[GGA-PBEsol] AuCu₅AgIn₂ (Cm): E_form = 0.00 eV atom⁻¹
[HSE] PtCuAl (P-3m1) (remark: doubtful: it includes the strain energy of another functional's geometry): E_form = -0.76 eV atom⁻¹
[BEEF-vdW] KAuC₂ (P4/mmm): E_form = 0.04 eV atom⁻¹
[HSE] In₈N₄P₂SbAs (Cm) (remark: doubtful: it includes the strain energy of another functional's geometry): E_form = 0.15 eV atom⁻¹